monoclinic GeSi in P2$_{1}$, No. 4
functional: HSE06 hybrid DFT
computed band gap: 1.00 eV
lab value: Si0.5Ge0.5 (alloy, amorphous): optical gap = 1.45 eV (film, hydrogenated a-Si,Ge:H, about 50 at.% Ge, glow discharge, Tauc plot)

monoclinic V$_{8}$Cr$_{2}$Co in C2/m, No. 12
functional: r2SCAN meta-GGA
Fermi-level density of states: 0.83 per eV per atom

monoclinic Tl$_{2}$H$_{2}$S in C2/m, No. 12
functional: r2SCAN+rVV10
thallium electric field gradient (V$_{zz}$): -13.5 ×10²¹ V/m²
quadrupole asymmetry parameter for thallium: 0.02
hydrogen electric field gradient (V$_{zz}$): 3.22 ×10²¹ V/m²
quadrupole asymmetry parameter for hydrogen: 0.00
magnitude of the H quadrupole coupling constant: 0.223 MHz
highest NQR transition frequency for H: 0.167 MHz

tetragonal Ag$_{2}$AuAl in P4/nmm, No. 129
functional: r2SCAN meta-GGA
wavelength of the dip in R(λ): 630 nm
reflectivity at the bottom of the spectral dip: 72 %

orthorhombic TiFe$_{5}$Co$_{6}$ in Cmmm, No. 65
functional: r2SCAN meta-GGA
ΔE$_{f}$: -0.23 eV per atom

trigonal NaVTeO$_{6}$ in P-31c, No. 163
functional: HSE06 hybrid DFT
computed band gap: 2.98 eV

orthorhombic Ca$_{2}$ScIn$_{3}$ in Cmmm, No. 65
functional: r2SCAN meta-GGA
reflectance at 450 nm: 60 %
reflectance at 550 nm: 62 %
reflectance at 633 nm: 58 %
reflectance at 650 nm: 58 %

hexagonal Eu(SH)I in P6$_{3}$mc, No. 186
functional: r2SCAN+rVV10
DOS-weighted average of E − E$_{VBM}$ over occupied S 3p states: -4.55 eV
5p-projected electron count per I site in the occupied bands: 5.3
DOS-weighted average of E − E$_{VBM}$ over occupied I 5p states: -3.93 eV

tetragonal Ti$_{4}$NbC$_{4}$ in I4/m, No. 87
functional: r2SCAN meta-GGA
compression modulus: 222 GPa

Sc3SiN in Pm-3m
functional: r2SCAN meta-GGA
absorption cross section per unit volume of a small sphere in water from 400 to 700 nm: 17 μm²/μm³
absorption cross section per unit volume of a small sphere in water from 700 to 1350 nm: 5.6 μm²/μm³

monoclinic K$_{2}$CaCu$_{3}$F$_{12}$ in C2/m, No. 12
functional: r2SCAN meta-GGA
ΔE$_{f}$: -2.47 eV per atom

YZrGe in I4/mmm
functional: r2SCAN meta-GGA
magnetic moment at the Y site: 0.19 Bohr magnetons
magnetic moment at the Zr site: 0.18 Bohr magnetons
magnetic moment at the Ge site: -0.04 Bohr magnetons

MgZn2-type ScFe$_{2}$
functional: r2SCAN meta-GGA
3d-projected electron count per Sc site in the occupied bands: 2.0
Sc 3d-band center vs. E$_{F}$ (occupied states): -1.42 eV
3d-projected electron count per Fe site in the occupied bands: 6.8
Fe 3d-band center vs. E$_{F}$ (occupied states): -2.01 eV

monoclinic NaWO$_{2}$(PO$_{4}$) in P2$_{1}$/c, No. 14
functional: r2SCAN meta-GGA
valence-band separation E$_{v1}$ − E$_{v2}$: 0.00 eV

monoclinic Pt$_{3}$Bi$_{2}$S$_{2}$ in C2/m, No. 12
functional: r2SCAN meta-GGA
resistivity–mean free path product along the worst axis: 48.1 ×10⁻¹⁶ Ω m²

monoclinic Mg$_{17}$Al$_{11}$Sn in Cm, No. 8
functional: r2SCAN meta-GGA
volume: 20.1 A^3/atom

tetragonal Ba$_{2}$La$_{2}$Cu$_{2}$Fe$_{2}$O$_{11}$ in P4mm, No. 99
functional: r2SCAN+U
Fe–O nearest-neighbor distance: 1.77 angstrom
Cu–O nearest-neighbor distance: 1.91 angstrom
La–O nearest-neighbor distance: 2.65 angstrom
Ba–O nearest-neighbor distance: 2.79 angstrom

Co(SO4)2 in C2/m
functional: r2SCAN+U+rVV10
elastic constant C$_{11}$: 18.7 GPa
elastic constant C$_{12}$: 15.1 GPa
elastic constant C$_{13}$: 6.7 GPa
elastic constant C$_{22}$: 19.3 GPa
elastic constant C$_{23}$: 11.1 GPa
elastic constant C$_{33}$: 166 GPa

monoclinic La2WCrC3 in Cm, no. 8
functional: r2SCAN meta-GGA
average Bader volume per La atom: 21.0 Å³
average Bader volume per W atom: 16.6 Å³
average Bader volume per Cr atom: 11.4 Å³
average Bader volume per C atom: 14.0 Å³

tetragonal KIr$_{4}$O$_{8}$ in I4/m, No. 87
functional: r2SCAN meta-GGA
plasma energy: 1.18 eV
Fermi-surface rms average of v$_{F}$: 1.51 ×10⁵ m/s
product of resistivity and mean free path: 56.6 ×10⁻¹⁶ Ω m²
smallest principal plasma frequency: 0.90 eV
largest principal value of ω$_{p}$: 1.60 eV
resistivity scaling figure of merit ρλ for the best axis: 33.2 ×10⁻¹⁶ Ω m²

tetragonal LaScRuGe$_{2}$ in I-4m2, No. 119
functional: r2SCAN meta-GGA
plasma energy: 3.30 eV
Fermi-surface rms average of v$_{F}$: 3.89 ×10⁵ m/s
product of resistivity and mean free path: 18.9 ×10⁻¹⁶ Ω m²
smallest principal plasma frequency: 2.51 eV
largest principal value of ω$_{p}$: 3.63 eV
resistivity scaling figure of merit ρλ for the best axis: 16.5 ×10⁻¹⁶ Ω m²

monoclinic K$_{2}$PtRh$_{2}$Se$_{6}$ in C2/m, No. 12
functional: r2SCAN+rVV10
potassium electric field gradient (V$_{zz}$): -1.80 ×10²¹ V/m²
quadrupole asymmetry parameter for potassium: 0.01
magnitude of the K quadrupole coupling constant: 2.62 MHz
highest NQR transition frequency for K: 1.31 MHz
rhodium electric field gradient (V$_{zz}$): 3.00 ×10²¹ V/m²
quadrupole asymmetry parameter for rhodium: 0.01

tetragonal ScMnCoSi$_{2}$ in I-4m2, No. 119
functional: r2SCAN meta-GGA
ΔE$_{f}$: -0.62 eV per atom

C24H30O18P6Tb2 in P-1
functional: r2SCAN+rVV10
H–O nearest-neighbor distance: 0.99 angstrom
H–C nearest-neighbor distance: 1.08 angstrom
C–C nearest-neighbor distance: 1.39 angstrom
P–O nearest-neighbor distance: 1.51 angstrom
Tb–O nearest-neighbor distance: 2.21 angstrom